DFT results

[r2SCANh] Li₂CoSiO₄ (No. 1): band gap by r2SCANh = 3.86 eV, excess of the least direct gap over the band gap by r2SCANh = 0.00 eV
[r2SCANh] CrAsO₄ (No. 109): band gap by r2SCANh = 1.63 eV, excess of the least direct gap over the band gap by r2SCANh = 0.66 eV